Computed values

AlAs0.8125Sb0.1875–In0.5625Al0.4375As heterointerface grown on AlAs0.8125Sb0.1875(001)
functional: HSE06 with spin–orbit coupling
electron barrier from the first layer into the second: -0.247 eV

Al0.3125Ga0.6875Sb–In0.1875Al0.8125As0.5625Sb0.4375 heterointerface grown on GaSb(001)
functional: HSE06 with spin–orbit coupling
electron barrier from the first layer into the second: -0.036 eV